{"compound": "Re substituting for Mo at the Σ9 (114)[1-10] symmetric tilt grain boundary in bcc Mo", "system": "rhenium at an areal density of one atom per 0.21 nm² of interface, tensile loading normal to the interface at 0 K, no transverse strain allowed, 36-site bicrystal with a minimum width of 4.5 Å and interfaces 14 Å apart", "method": "GGA-PBEsol", "remark": "not checked against measurements", "change in the ideal tensile strength from the clean boundary's [%]": 12.9}
{"compound": "interstitial P at the Σ7 (321)[-111] symmetric tilt grain boundary in bcc W", "system": "phosphorus at an areal density of one atom per 0.38 nm² of interface, tensile loading normal to the interface at 0 K, no transverse strain allowed, 60-site bicrystal with a minimum width of 5.5 Å and interfaces 13 Å apart", "method": "RPBE", "remark": "not checked against measurements; too small to tell from the scatter between runs", "change in the ideal tensile strength from the clean boundary's [%]": -4.2}
{"compound": "substitutionally Hg-doped Σ5 (210)[001] symmetric tilt GB in fcc Al", "system": "mercury at an areal density of one atom per 0.18 nm² of interface, tensile loading normal to the interface at 0 K, no transverse strain allowed, 32-site bicrystal with a minimum width of 4.0 Å and interfaces 15 Å apart", "method": "r²SCAN", "remark": "not checked against measurements", "change in the ideal tensile strength from the clean boundary's [%]": -38.8}
{"compound": "Te substituting for Cu at the Σ5 (310)[001] symmetric tilt grain boundary in fcc Cu", "system": "one Te atom per 0.20 nm² of boundary, pulled along its normal at 0 K with the lateral lattice held, 40-site bicrystal 3.6 Å across at its narrowest with boundaries 12 Å apart", "method": "r²SCAN", "remark": "not checked against measurements", "change in the ideal tensile strength from the clean boundary's [%]": -41.7}
{"compound": "substitutionally Ga-doped Σ5 (310)[001] symmetric tilt GB in fcc Ag", "system": "gallium at an areal density of one atom per 0.27 nm² of interface, tensile loading normal to the interface at 0 K, no transverse strain allowed, 40-site bicrystal with a minimum width of 4.1 Å and interfaces 13 Å apart", "method": "GGA-PBEsol", "remark": "not checked against measurements; too small to tell from the scatter between runs", "change in the ideal tensile strength from the clean boundary's [%]": 2.1}
{"compound": "Zr substituting for Ni at the Σ9 (221)[1-10] symmetric tilt grain boundary in CsCl-type NiAl", "system": "one Zr atom per 0.25 nm² of boundary, pulled along its normal at 0 K with the lateral lattice held, 56-site bicrystal 4.0 Å across at its narrowest with boundaries 14 Å apart", "method": "RPBE", "remark": "not checked against measurements; a lower structure of the boundary may exist; the boundary with Zr gave way in part first, so it may depend much on the loading steps", "change in the ideal tensile strength from the clean boundary's [%]": -10.1}